First-principles data

When interstitial F diffusion in zirconium (P6_3/mmc) (along the fastest axis, almost isotropic, HF and H2 partial pressures of 1 bar each, dilute-solution approximation, compound formation neglected) is calculated with r2SCAN+rVV10 + harmonic transition-state theory on rescaled r2SCAN geometries and vibrations (remark: not checked against measurements; beyond the dilute limit, so only a formal value), the log10 of the permeability in atoms/(m s) (100 °C) is 20.5, the log10 of the permeability in atoms/(m s) (400 °C) is 19.3 and the log10 of the permeability in atoms/(m s) (800 °C) is 18.9.
When interstitial P diffusion in aluminium (Fm-3m) (p(PH3) = p(H2) = 1 bar, assuming a dilute solution and no compound formation) is calculated with r2SCAN + harmonic transition-state theory (remark: not checked against measurements; the barrier differs much at the rougher settings that chose the path), the log10 of the permeability in atoms/(m s) (100 °C) is -15.1, the log10 of the permeability in atoms/(m s) (400 °C) is 1.8 and the log10 of the permeability in atoms/(m s) (800 °C) is 9.7.
We ran RPBE + harmonic transition-state theory on rescaled r2SCAN geometries and vibrations on interstitial S diffusion in zirconium disilicide (Cmcm) (kick-out configuration with S in place of Si at the energy minimum, transport along the fastest axis [100], 1 bar S2 atmosphere, hypothetical dilute solution with no compound forming) (remark: not checked against measurements; one saddle of the network is mostly a move of host atoms, with an assumed prefactor) and found that its log10 of the permeability in atoms/(m s) (100 °C) is -33.5, its log10 of the permeability in atoms/(m s) (400 °C) is -10.8 and its log10 of the permeability in atoms/(m s) (800 °C) is -0.2.
We ran RPBE + harmonic transition-state theory on rescaled r2SCAN geometries and vibrations on P migration by the interstitial mechanism in Ni3Si (Pm-3m) (on the way P takes a site of Ni and pushes that atom out, under 1 bar each of PH3 and H2, as if the solution stayed dilute and no compound formed) (remark: not checked against measurements; the small cell strains the interstitial, raising its energy; the small cell strains the saddle, raising its energy; one saddle of the network is mostly a move of host atoms, with an assumed prefactor; one hop wasn't confirmed by a DFT saddle, so a barrier may be higher) and found that its log10 of the permeability in atoms/(m s) (100 °C) is -18.0, its log10 of the permeability in atoms/(m s) (400 °C) is 0.2 and its log10 of the permeability in atoms/(m s) (800 °C) is 8.8.